With r²SCAN, we obtain for an O atom (bonded to 2 Ga and 1 Zn; to 3 Ga and 1 Zn without the defect; 2.23 Å from the defect) at an O vacancy holding one H (charge +1; as H on metal; the missing O was bonded to 2 Ga and 1 Zn; nearest metals Ga at 1.8 Å, Zn at 2.3 Å, Ga at 2.3 Å, Zn at 3.1 Å and Ga at 3.1 Å) in amorphous In-Ga-Zn-O (In:Ga:Zn = 1:3:6) (remark: not checked against measurements; a learned potential made the glass; without the cell's charged background, about 0.2 eV higher per unit of positive charge; with the core hole its sign may differ) an O 1s binding energy shift in the initial-state approximation, relative to the O mean in the pristine film of 0.41 eV and a defect-induced initial-state shift in the O 1s binding energy of the same atom of 0.31 eV.